Calculated properties

Within DD-PBE0 on HSE06 geometries, an interstitial Zr atom in Si (charge +1, spin 3/2, about Td symmetry, nucleus: Si with 4 Si at 2.35 to 2.36 Å, 6.1 Å from the atom with the most spin, mean of 24 alike) (remark: the isotropic part lacks core polarization) is found to have an isotropic ²⁹Si hyperfine parameter A_iso of -2.42 MHz and an anisotropic ²⁹Si hyperfine constant b (A∥ = a + 2b) of -0.29 MHz.